Calculated properties

- 4H-SiC, complex of hydrogen at an interstitial site and a titanium dopant on a silicon site, 4H structure, charge state +1, at the silicon site coordinated by 4 carbon atoms at 1.88 to 1.89 Å: DFT (r2SCAN) (remark: such values missed their lab check; the frozen core may make Si's shifts 10 to 20% too large) initial-state Si 2p binding-energy shift from the perfect crystal (one atom 3.0 Å from the defect's centre) 0.32 eV, initial-state Si 2p binding-energy shift from the perfect crystal (mean over 3 atoms 3.1 Å from the defect's centre) 0.28 eV, initial-state Si 2p binding-energy shift from the perfect crystal (one atom 3.2 Å from the defect's centre) 0.64 eV, initial-state Si 2p binding-energy shift from the perfect crystal (mean over 2 atoms 3.3 Å from the defect's centre) 0.64 eV, initial-state Si 2p binding-energy shift from the perfect crystal (one atom 5.1 Å from the defect's centre) 0.83 eV